Compound & Case & Functional & Remark & Result \\
\hline
TiRu(111)/Bi$_{2}$Te$_{2}$Se(0001) interface & - & r2SCAN+rVV10 & this method failed a lab check: work of separation & work of separation W$_{sep}$ 2.48 J/m^2 \\
Er$_{3}$Si$_{5}$(11$\bar{2}$1)/Si(001) interface with Ge substituted for Si & sheet concentration of 1.69×10¹⁴ atoms/cm² & DFT-r2SCAN & an idealized interface; this method failed its lab check & energy of the substitutional solute deep inside the Si region, relative to the primary interface site 0.24 eV; ΔE (substituting for Si in Si atomic layer 7, with respect to the main interfacial site) 0.23 eV; site energy when replacing a host atom in the third silicon atomic layer, with the main interface site taken as zero 0.21 eV; energy difference ΔE for Si-site substitution in the first Si atomic layer, measured from the main interface site 0.01 eV; relative energy E$_{rel}$ at the silicon site in the 1st atomic plane of Er$_{3}$Si$_{5}$ (main interface site taken as zero) 0.03 eV; energy relative to the main interface site (Si site, third atomic layer of Er$_{3}$Si$_{5}$) 0.00 eV \\
hexagonal Co(10$\bar{1}$1)/YNiSb(110) contact & - & r2SCAN+rVV10 with HSE06 band edges & this method failed a lab check: a barrier's change between two metals on one substrate & n-SBH 0.13 eV; p-SBH 0.27 eV \\
Ti$_{2}$AlN(0001)/Rb$_{2}$PtC$_{2}$(11$\bar{2}$0) interface & - & r2SCAN+rVV10 & - & closest atomic contact across the interface 2.25 Å; potential step due to the interface dipole 2.92 eV \\
FeS$_{2}$(100)/Ca$_{2}$ZnN$_{2}$(001) interface & - & r2SCAN+rVV10 & - & work of separation W$_{sep}$ 0.70 J/m^2; closest atomic contact across the interface 3.01 Å; potential step due to the interface dipole 2.31 eV \\
La$_{2}$SiO$_{5}$(010)/IrO$_{2}$(110) interface & - & r2SCAN+rVV10 & this method missed its lab check & film electronic permittivity (out-of-plane) 3.66 \\
PbS(100)/Li$_{3}$NbO$_{4}$(100) interface & - & r2SCAN+rVV10 & - & work of separation W$_{sep}$ 0.49 J/m^2; closest atomic contact across the interface 2.72 Å; potential step due to the interface dipole -0.22 eV \\
cubic PbTiO$_{3}$(110)/Ca$_{3}$SiO(100) interface & - & r2SCAN+rVV10 & - & work of separation W$_{sep}$ 1.82 J/m^2; closest atomic contact across the interface 2.28 Å; potential step due to the interface dipole 1.12 eV \\
a-SiO$_{2}$/largely crystalline HfO$_{2}$ stack with a dipole layer of 75% Eu/25% Pr oxide & - & DFT-r2SCAN & a learned potential made the glass & ΔV$_{th}$ -0.383 V; added thickness 2.726 Å; relative energy per cation (crystalline oxide = 0) -0.246 eV \\
CdGeAs$_{2}$(100)/AgIn$_{5}$Se$_{8}$(001) & - & r2SCAN+rVV10 with HSE06 band edges & - & valence-band edge of CdGeAs$_{2}$ above that of AgIn$_{5}$Se$_{8}$ 1.60 eV; conduction-band edge of CdGeAs$_{2}$ above that of AgIn$_{5}$Se$_{8}$ 0.88 eV \\
ZnTiO$_{3}$(0001) with a TiN(001) overlayer & - & r2SCAN+rVV10 with HSE06 band edges & - & n-SBH 0.87 eV \\
Er$_{3}$Si$_{5}$–CdS(0001) interface & - & r2SCAN with HSE06 band edges & this method failed a lab check: a barrier's change between two contacts on one III–V crystal; this method failed a lab check: a barrier's change between two nitrides or other such compounds on Si or Ge; 4f levels left out & n-SBH 0.47 eV; p-SBH 1.70 eV \\
crystalline Nb$_{3}$Ru–amorphous Al$_{2}$O$_{3}$ interface & - & DFT-r2SCAN & a learned potential made the glass & vacuum work function of the electrode cleaved from the insulator 4.399 eV; work per unit area to separate the interface without relaxation 2.659 J/m^2 \\
film of amorphous In$_{0.7}$Ti$_{0.3}$O$_{1.65}$ on 4H-SiC & - & dielectric-dependent PBE0 & a learned potential made the glass & calculated insulator band gap 3.632 eV \\
HfMo$_{2}$–4H-SiC(0001) interface & - & DFT-r2SCAN & - & interfacial energy γ 0.58 J/m^2 \\
Ru–AlP(110) interface & - & r2SCAN with HSE06 band edges & this method failed a lab check: a barrier's change between two contacts on one III–V crystal; this method failed a lab check: a barrier's change between two nitrides or other such compounds on Si or Ge & n-SBH 0.60 eV; p-SBH 1.66 eV \\
YPt$_{3}$(100)/V$_{2}$Se$_{9}$(110) interface & - & r2SCAN+rVV10 & this method failed a lab check: work of separation & work of separation W$_{sep}$ 2.15 J/m^2 \\
AgInSe$_{2}$(101)/HgCdTe$_{2}$(100) [zincblende (110)] & - & r2SCAN+rVV10 with HSE06 band edges & - & valence-band edge of AgInSe$_{2}$ above that of HgCdTe$_{2}$ -0.46 eV; conduction-band edge of AgInSe$_{2}$ above that of HgCdTe$_{2}$ -0.01 eV \\
Al3Sc(111) on BeO(10−10) (wurtzite structure) & - & r2SCAN+rVV10 & this method failed a lab check: a work of adhesion's change between two substrates & work of separation W$_{sep}$ 0.51 J/m^2; work of adhesion W$_{ad}$ (at most 2γ_metal) 0.51 J/m^2; Young–Dupré contact angle 131 degrees \\
CoSi2 on InAlAs2(001) & - & r2SCAN with HSE06 band edges & this method failed a lab check: a barrier's change between two contacts on one III–V crystal; this method failed a lab check: a barrier's change between two nitrides or other such compounds on Si or Ge & n-SBH 0.56 eV; p-SBH 0.80 eV \\
Pd(001) on CdF2(111) (fluorite structure) & - & r2SCAN+rVV10 & - & interfacial distance 2.01 Å \\
ScB$_{12}$–AlP(110) interface & - & DFT-r2SCAN & - & interfacial energy γ 1.72 J/m^2 \\
Ta(110) on SiO2(001) (α-cristobalite structure) & - & r2SCAN+rVV10 with HSE06 band edges & - & n-SBH 3.05 eV \\
WS$_{2}$(0001)/SrBi$_{2}$Ta$_{2}$O$_{9}$(110) & - & r2SCAN+rVV10 with HSE06 band edges & - & valence-band edge of WS$_{2}$ above that of SrBi$_{2}$Ta$_{2}$O$_{9}$ 1.55 eV; conduction-band edge of WS$_{2}$ above that of SrBi$_{2}$Ta$_{2}$O$_{9}$ -0.68 eV \\